Simulation summary

With GGA-PBEsol, we obtain for Pb3CdS2Se2 (R-3m) a softest optical mode frequency at q = 0 (negative if unstable) of 41.08 1/cm.
With GGA-PBEsol, we obtain for Cl6GeNa2Pb (#146) (remark: doubtful) a total (electronic + ionic) dielectric constant of 28.
Calculations on the Bi_As defect in AsS2Sb2 (#12) (1 in 6) with r²SCAN+D3(BJ)-ATM yield an energy of substitution of 0.3 eV.
With MS-PBEl, we obtain for MoPt2-type Pt2W a DOS within ~0.4 eV of EF of 0.510 states/eV per atom.
Calculations on an Au2MgMn(110) slab (#225) (4.5 Å film) with HSE (remark: doubtful: it includes the strain energy of another functional's geometry) yield a surface energy γ of 0.9 J m⁻².
With TM, we obtain for Mg substituting for Zn in ZrAgZn2 (Fm-3m) (1 in 16) a DOS within ~0.4 eV of EF of 0.421 states/eV per atom.
With r²SCAN+rVV10, we obtain for the neutral Ti_Zn defect (next to 1 Ti, 6 Zn and 7 Zr) in TiZn6Zr5 (#65) (36-atom cell) a DOS within ~0.4 eV of EF of 0.689 states/eV per atom.
Calculations on AuIn2Sc3 (#123) with r²SCAN+SOC (remark: doubtful: it includes the strain energy of another functional's geometry) yield an E_form of -0.7 eV/atom.
With r²SCAN+D3(BJ), we obtain for the Be_Ga defect (site 1 of 2) in 3R-GaSe (1 in 14) a unit cell dimension a of 3.752 Å, a c of 23.46 Å, a mean dopant–neighbour distance over the 4 closest atoms of 2.261 Å and a change in cell volume per atom of -2.837 %.
Calculations on an AgSTl(010) slab (#62) (8.7 Å film) with GGA-PBEsol yield an ionization energy of 5.1 eV.
With r²SCAN+rVV10, we obtain for the neutral V_Se defect in ordered CrS1.5Se0.5 (#156) (24-atom cell, from the pure elements) (remark: doubtful: the cells may be in different spin or electronic states, so their differences needn't come from the stated change) a formation energy E_f of 1.2 eV.
Calculations on HfNi3Zn2 (#164) with GGA-PBEsol yield an E_form of -0.4 eV/atom.
Calculations on Br2CdI4InRb (#5) with r²SCAN yield a mean interatomic distance between bromine and its 2 nearest neighbouring atoms of 2.779 Å and a mean interatomic distance between iodine and its 2 nearest neighbouring atoms of 2.956 Å.
Calculations on a slab cut parallel to the (001) plane of Cr2S4Zr (about 11 Å thick (on the ordered crystal's own axes)) with HSE yield a calculated electronic band gap of 0.0 eV.
With r²SCAN+SOC, we obtain for AuCa4N2Sn (#38) (remark: doubtful: it includes the strain energy of another functional's geometry) an E_form of -0.9 eV/atom.
With SCAN+rVV10, we obtain for an O7Ti2V2(010) slab (#2) (15.0 Å film) an ionization energy of 5.6 eV.
With HSE, we obtain for the neutral Ga_Nb defect in GaNb2Zn3 (#166) (24-atom cell) a DOS within ~0.4 eV of EF of 0.333 states/eV per atom.
Calculations on the Ag_Ca defect in CaO2Zn (#62) (1 in 8) with r²SCAN yield a net spin magnetisation per cell of 1 μB and a largest on-site spin moment of 0.358 μB.
With rVV10, we obtain for CsO3 (#14) a DOS within ~0.4 eV of EF of 0.658 states/eV per atom.
With GGA-PBEsol, we obtain for the Cs_Ba defect (site 1 of 2) in Ba3NaO9Ru2 (#164) (1 in 6) a DOS within ~0.4 eV of EF of 0.579 states/eV per atom.
Calculations on the neutral N_i defect in Ba6In2O (#14) (36-atom cell) with r²SCAN yield a greatest distance moved by any host atom of 0.464 Å.
With r²SCAN, we obtain for LuZn2 (#74) a unit cell dimension a of 4.359 Å, a b-axis lattice constant of 6.828 Å, a c of 7.460 Å, a volumetric mass density of 9.147 g/cm3, a mean distance to the closest neighbouring atom of 2.671 Å and a minimum nearest-neighbour distance of 2.515 Å.
Calculations on a CrN5Nb4(001) slab (#87) (8.6 Å film) with GGA-PBEsol yield a surface energy γ of 1.4 J m⁻².
With r²SCAN, we obtain for Ag3F7Ti (#160) a calculated widest band gap in the vicinity of the Fermi level of 1.964 eV and a calculated gap between the highest occupied and lowest unoccupied levels of 1.964 eV.